{"formula": "Ga2InPAs2", "sg": "P3m1, No. 156", "case": "Si atom occupying a Ga lattice site (Si_Ga) (next to 1 As and 3 P), 1 in 8", "xc": "HSE06", "remark": "doubtful: a missing or small moment may come from starting with too little spin, or none", "total magnetization of the cell [μB]": 0.000, "maximum site-projected spin moment [μB]": 0.000}
{"formula": "AlB2", "sg": "P6/mmm", "xc": "PET-MAD-S 1.6 (machine-learned potential)", "V/N [A^3/atom]": 8.4}